DD-PBE0 on HSE06 geometries predicts that the N-F pair (N_O–F_O) in OZn (charge +1, spin 1/2, about Cs symmetry, nucleus: Zn with 1 N at 1.91 Å and 2 O at 1.92 Å, 1.91 Å from the atom with the most spin) has a CQ(⁶⁷Zn) of 45.5 MHz and a net spin within the atom's Voronoi cell of 0.014 electrons.